Computed values

| Formula | Method | Result |
|---|---|---|
| F/Si(111) at +1% strain | DFT-PBEsol | ΔE of the grafting reaction -0.801 eV per site |
| (2/3 ML I + 1/3 ML F)/Ge(111) under an applied strain of −2% | DFT-PBEsol | ΔE of the grafting reaction -0.491 eV per site |
| +0.8% strained C-terminated 3C-SiC(111) surface functionalized with ⅔ CN and ⅓ H | DFT-PBEsol | ΔE of the grafting reaction 0.345 eV per site |
| ⅓ CH3 + ⅓ OH + ⅓ SiH3 on Si(111) at −3% strain | Our DFT code (LDA) | ΔE of the grafting reaction -0.198 eV per site |
| −0.5% strained Si-terminated 3C-SiC(111) surface functionalized with ⅔ CN and ⅓ I | Our DFT code (LDA) | ΔE of the grafting reaction 0.194 eV per site; ionisation potential 8.61 eV; vacuum level relative to the conduction band minimum 7.33 eV |
| ⅓ H + ⅓ NH2 + ⅓ OLi on diamond (111) | DFT-PBEsol | ΔE of the grafting reaction 0.475 eV per site |
| F-terminated diamond (111) | VASP (PBE) | ΔE of the grafting reaction 1.33 eV per site |
| Br adsorbed on the Si-terminated 3C-SiC(111) surface strained by −2.5% | DFT-PBEsol | ΔE of the grafting reaction 0.435 eV per site |
| Ge(111) surface with 2/3 ML CF3 and 1/3 ML P at a strain of +0.5% | DFT-PBEsol | ΔE of the grafting reaction 0.705 eV per site |
| (111)-oriented silicon fully capped with CN and CF3 groups in a 2:1 ratio | DFT-PBEsol | ΔE of the grafting reaction 0.341 eV per site |
| ⅓ As + ⅓ CCH + ⅓ H on the Si face of 3C-SiC(111) at −3% strain | DFT-PBEsol | ΔE of the grafting reaction 0.369 eV per site |
| Ge(111) surface with 2/3 ML NC and 1/3 ML N at a strain of +0.5% | DFT-PBEsol | ΔE of the grafting reaction 1.11 eV per site |
| (111)-oriented germanium strained by −1% and fully capped with CH3 and SiH3 groups in a 2:1 ratio | DFT-PBEsol | ΔE of the grafting reaction 0.273 eV per site |
| equimolar monolayer of CH3, hydrogen and iodine on the silicon (111) surface under a strain of −1.5% | DFT-PBEsol | ΔE of the grafting reaction -0.162 eV per site |
| +2.5% strained C-terminated 3C-SiC(111) surface functionalized with ⅔ NC and ⅓ P | DFT-PBEsol | ΔE of the grafting reaction 0.515 eV per site |
| H/SH-functionalized Si(111) (H:SH = 2:1, ε = −2%) | VASP (PBE) | ΔE of the grafting reaction -0.125 eV per site; ionisation potential 4.66 eV; vacuum level relative to the conduction band minimum 4.30 eV |